r2SCAN predicts that Ba2IrZnO6 [Fm-3m] (+2% biaxial strain in the (001) plane, other dimensions held) (remark: not the ground state) has a lowest optical phonon at the zone centre (negative if imaginary) of 98.15 cm⁻¹.

PBEsol predicts that SrZrRh2 [P4/mmm] has a lowest optical phonon at the zone centre (negative if imaginary) of 79.95 cm⁻¹.

PBEsol gives B2AsSb [R3m] (-3% uniaxial strain along [1-100]) a lowest optical phonon at the zone centre (negative if imaginary) of 107.9 cm⁻¹, a mean lattice thermal conductivity at 300 K of 296.1 W/(m K), a lattice thermal conductivity across the c axis at 300 K of 347.0 W/(m K), a lattice thermal conductivity along the c axis at 300 K of 194.2 W/(m K) and a mean lattice thermal conductivity at 300 K with a single isotope of each element of 365.8 W/(m K).

PET-OMat-S (machine-learned potential) gives Ta2Mn [I4/mmm] a lowest optical phonon at the zone centre (negative if imaginary) of 145.4 cm⁻¹.